At the MEAM (force field) level, Mn27Co2 (space group No. 8) (large pair separation) shows a pair association energy (negative favors association) of -0.350 eV. According to HISS, a (0001) film of Zr3In (about 10 Å thick) has a calculated band gap of 0.0 eV.